Computed values

1. pristine Si(001)(2×1), band of the wag of H bonded to two Si (mixed with the rock of SiH2 bonded to Ge and Si; wag of SiH2 bonded to Si; one mode per cell) at the reacting site after the step Si2H6(g) → Si2H5* + H* (at the two atoms of one dimer (bare Si and bare Ge)), supercell cross-section 2.4 nm²: DFT-PBEsol (remark: the product may have lower forms) harmonic wavenumber 448 cm-1